monoclinic SnTaNbSO5 (Cm, No. 8) was studied in r²SCAN, where its energy of formation equals -2.3 eV per atom. Within PBEsol, trigonal PtAu (P-3m1, No. 164) is found to have a resistivity from phonons at 300 K (in the basal plane) of 11.02 μΩ cm, a resistivity from phonons at 300 K (along c) of 12.14 μΩ cm, an electron-phonon coupling constant λ of 0.422 and an electrons' mean free path at 300 K of 8.216 nm. In the lab, Au0.5Pt0.5 (alloy) shows a resistivity of 43.5 μΩ cm (quenched single-phase solid solution, approximate maximum near 50% Au). monoclinic Ca5VO6 (C2/m, No. 12) (uniaxially strained by +2% along [010]) was studied in PBEsol (remark: not the ground state), where its lowest optical phonon at the zone centre (negative if imaginary) equals 182.0 cm⁻¹. trigonal Rh3Ge2 (P-3m1, No. 164) was studied in WC, where its theoretical band gap equals 0.0 eV. Within HSE06, Ga2AsSb (Pmm2) (on the lattice of Al2AsSb) is found to have a theoretical band gap of 0.4 eV. In experiments on unstrained GaAs0.5Sb0.5 (alloy, F-43m), the band gap is 0.81 eV. orthorhombic LaReSi2 (Cmcm, No. 63) (at the lattice parameters of LaMnSi2) was studied in r²SCAN, where its mean distance to the nearest neighbour equals 2.571 Å and its mean distance from the Re site to its 4 nearest neighbours equals 2.420 Å. wolframite-type ScTaO4 was studied in revPBE0+SOC, where its theoretical smallest direct gap equals 6.631 eV. NbCoGa2 (P4/mmm) (-3% uniaxial strain along [100], other dimensions held) was studied in PBEsol (remark: without LO-TO splitting), where its top optical phonon equals 269 cm⁻¹. Within r²SCAN, trigonal Ca3EuSn8 (P-3m1, No. 164) is found to have a theoretical band gap of 0.0 eV. Within PBEsol, tetragonal Cs2NaAsBrCl5 (I4mm, No. 107) is found to have a transverse speed of sound in a polycrystal of 1.834 km/s and an elastic Debye temperature of 197.4 K. monoclinic CdHg2ZnTe3S (Cm, No. 8) was studied in Stillinger-Weber (force field), where its shear modulus (Hill average) equals 19.21 GPa, its Young's modulus (Hill average) equals 51.06 GPa, its highest zone-centre vibration of the computed cell equals 331.1 cm⁻¹, its energy of mixing from CdHg2ZnTe4 and CdHg2ZnS4 in the Cm structure equals 19.52 meV/atom, its Poisson's ratio (Hill average) equals 0.329 and its longitudinal speed of sound in a polycrystal equals 3.313 km/s. Within QSGW, trigonal ScInGaN3 (P3m1, No. 156) (pressure: 3 GPa) is found to have a theoretical band gap of 3.3 eV. Within PBEsol, LiGeNO (R3m) is found to have a volume of 11 Å³ per atom. Within r²SCAN, trigonal Na3In2GaO6 (P-31m, No. 162) (uniaxially strained by -2% along [0001]) is found to have a lattice constant a of 5.413 Å, a lattice constant c of 5.543 Å, a density of 5.481 g/cm³, a mean distance to the nearest neighbour of 2.166 Å, a shortest distance from In to its first shell of neighbours of 2.184 Å and a longest distance from In to its first shell of neighbours of 2.184 Å. tetragonal BaTiN2 (P4/nmm, No. 129) was studied in MS1 (remark: doubtful), where its mean electron mass equals 0.32 electron masses. rhombohedral Ge2O3 (R-3, No. 148) was studied in rVV10, where its energy of formation equals -1.5 eV per atom.